Computed values

When the reaction O-H* + MoCl5 → O-MoCl4* + HCl at a full inhibitor layer of (dimethylamino)trimethylsilane (bound by SiMe3(NMe2) + H* → SiC3H9* + C2H7N; 2.8 per nm²) on Cu2O(100) with 5.6 bridging OH per nm² (a model of copper's native oxide) (1.43 nm² cell, gas at 10 Pa) is calculated with transition-state theory on optB88-vdW//r2SCAN+rVV10 (remark: not checked against measurements; an unconfirmed saddle; with estimated vibrations), the base-10 logarithm of the reactive sticking coefficient, 400 °C is -14.5. When the reaction N-H* + W(NtBu)2(NMe2)2 → N-W(NtBu)2(NMe2)* + HNMe2 (first ligand exchange) on NH2/NH-terminated β-Si3N4(0001) (6.0 NH2 nm⁻², 6.0 NH nm⁻²) (slab model with a 1.50 nm² lateral cell) is calculated with r2SCAN+rVV10 (remark: not checked against measurements), the adsorption energy prior to reaction, negative for binding is -0.83 eV, the E_rxn (separated products vs. separated reactants) is -0.61 eV, the reaction energy ΔE, separated reactants → separated products, at the most favorable site found is -0.69 eV, the energy of the adsorbed products relative to the separated reactants, before desorption is -0.62 eV and the desorption energy of the gas-phase product is 0.02 eV. We ran harmonic transition-state theory on optB88-vdW//rev-vdW-DF2 on the reaction Mo(PhEt)2* + O* → Mo(PhEt)* + cyclo[C(CH2CH3)(O)CHCHCHCHCH]* on Mo(110) (PhEt: ethylbenzene) (remark: the same calculation in rev-vdW-DF2 missed its lab check on barriers; the path may rise further; only an estimate, as no saddle converged) and found that its log10 of the forward rate constant in site⁻¹ s⁻¹ at 200 °C and unit coverages is -3.8, its log10 of the forward rate constant in site⁻¹ s⁻¹ at 300 °C and unit coverages is -1.0, its log10 of the forward rate constant in site⁻¹ s⁻¹ at 400 °C and unit coverages is 0.9 and its log10 of the reverse rate constant in s⁻¹ at 300 °C, per site at unit coverages is -12.7. We ran rev-vdW-DF2 on CH3C(CH2)NH2(ads) → CH2C(CH2)NH2(ads) + H(ads) on Si-terminated CoSi2(111) and found that its length of the breaking C-H bond in the transition state is 1.64 Å, its TS imaginary mode frequency with a frozen slab (absolute value) is 979 cm⁻¹, its net Bader charge of the adsorbate at the transition state is -0.40 e and its ZPE correction to E_a,fwd is -0.20 eV. When the gas-phase reaction SiCl(CH3)3 + Si(OH)(CH3)(OSiH3)2 → Si(CH3)(OSiH3)2(OSi(CH3)3) + HCl (second reactant: a molecular model of a silanol beside a methyl; surface modeled: a low-k organosilicate) is calculated with r2SCAN-D4//ωB97X-D3(BJ) (remark: not checked against measurements), the enthalpic barrier at 298 K from infinitely separated reactants along the singlet reaction path is 95.3 kJ mol⁻¹. We ran scalar-relativistic CCSD(T) on an isolated pair of neutral Zn and Lu atoms (lowest electronic state found, relative to the separate atoms) (remark: not checked against measurements) and found that its interaction energy at a separation of 2.8 Å is -0.295 eV. We ran LAK on r2SCAN geometries on a Zn atom (bonded to 4 O; 2.85 Å from the defect) at interstitial H (charge +1; as a hydroxyl; nearest metals Ga at 2.4 Å, Zn at 2.7 Å, Zn at 2.8 Å, Zn at 2.9 Å and Ga at 3.0 Å) in amorphous indium gallium zinc oxide with an atomic ratio of In:Ga:Zn = 3:1:1 (remark: such values missed their lab check; a learned potential made the glass) and found that its ⁶⁷Zn NQCC (C_Q) is 29.0 MHz. When CHNH2* on Ni(111) is calculated with optB88-vdW//rev-vdW-DF2 (remark: the same calculation in rev-vdW-DF2 missed its lab check), the ΔE_form with CH4, NH3 and H2 gases as the energy reference is 1.07 eV. We ran CCSD(T)//ωB97X-D3(BJ) on the gas-phase EI fragmentation SnCl2(CO) + e⁻ → [SnCl(CO)]⁺ + Cl + 2e⁻ (remark: not checked against measurements) and found that its reaction threshold energy from thermochemistry at 0 K is 10.76 eV. When the (100) face of Mo3Si (trimolybdenum silicide) [Pm-3n, cubic] (outer planes as cut: Mo/Mo2Si/Mo/Mo2Si at depths of 0.0/1.2/2.4/3.7 Å) is calculated with optB88-vdW//rev-vdW-DF2 (remark: not checked against measurements), the electron work function is 4.25 eV. When Y/F co-substituted tetragonal ZrO2 of space group P42/nmc, with Y on 12.5% of cation sites and F on 6.25% of anion sites (no applied stress, one SQS realization with cell contents Zr28Y4O60F4) is calculated with DFT (PBEsol) (remark: the same calculation in r2SCAN+rVV10 missed its lab check), the ΔE relative to the polar Pca2_1 phase is 10.3 meV per formula unit. When gaseous ReH3⁻ (quartet, anion of: rhenium trihydride) is calculated with ωB97X-D3(BJ) (remark: the ion may have a lower form), the stockholder (Hirshfeld) charge on Re is -0.39 e, the minimum Hirshfeld atomic charge q(H) is -0.25 e, the maximum H partial atomic charge (Hirshfeld) is -0.18 e, the Hirshfeld spin population ρ_spin(Re) is 2.95, the lowest integrated spin density on a single H atom (Hirshfeld partitioning) is 0.01 and the maximum Hirshfeld spin population on a single H atom is 0.03.